We ran r²SCAN on Cs3Pu2O7 (space group #139) and found that its Pu–O nearest-neighbor distance is 1.92 angstrom and its Cs–O nearest-neighbor distance is 3.09 angstrom.
We ran r²SCAN on KLi2Au2As2 (space group #166) and found that its Au–As nearest-neighbor distance is 2.54 angstrom, its Li–Au nearest-neighbor distance is 2.72 angstrom and its K–As nearest-neighbor distance is 3.49 angstrom.